First-principles data

Compound, Space group, Case, Method, Remark, Specific surface energy [J/m2]
P8Te3, "R-3m, rhombohedral", (0001) face, r2SCAN+D4, -, 0.18
intermetallic VMo3, "Fm-3m, cubic", (311) face, r2SCAN meta-GGA, -, 3.40
CsHoTe2 (cesium holmium telluride), "R-3m, rhombohedral", (10-14) face, r2SCAN+rVV10, -, 0.36
Al2SiTe, Pna21, (110) surface, r2SCAN+rVV10, may be polar, 0.79
Hf3Si2 (hafnium silicide), "P4/mbm, tetragonal", (310) face, r2SCAN+rVV10, -, 2.54
Ag2HgSiTe4, "I-4, tetragonal", (100) face, r2SCAN+rVV10, -, 0.42
Sr6MgSn(BO3)6, "R-3, rhombohedral", (3-2-12) face, r2SCAN meta-GGA, -, 0.86
La6WO12 (lanthanum tungsten oxide), "R-3, rhombohedral", (3-1-21) face, r2SCAN+rVV10, -, 0.89
CaAg, Cmcm, (111) surface, r2SCAN+rVV10, -, 0.77
Fe5Ge2B, I4/mcm, (321) surface, r2SCAN meta-GGA, -, 1.34
RhTh2Br2 (rhodium thorium bromide), "R-3m, rhombohedral", (0001) face, r2SCAN+rVV10, -, 0.12
NdPd2Sn2, P4/nmm, (102) surface, r2SCAN meta-GGA, -, 1.10
AgInSeS, "I212121, orthorhombic", (110) face, r2SCAN+rVV10, -, 0.51
intermetallic IrCu2Ga7, "P4/mnc, tetragonal", (001) face, r2SCAN meta-GGA, -, 0.94
Mg2Ti3O8, P63mc, (0001) surface, r2SCAN meta-GGA, may be polar, 1.15
Rb6AlSb3 (rubidium aluminum antimonide), "P21/m, monoclinic", (011) face, r2SCAN+rVV10, -, 0.33